Simulation summary

Ba₂SrLaRuZnO₈ (space group Amm2, no. 38) was studied in PBEsol (remark: doubtful: the cell and its end members may not have kept one structure), where its mixing energy relative to Sr₃LaRuZnO₈ and Ba₃LaRuZnO₈ in the Amm2 structure equals 16.78 meV/atom.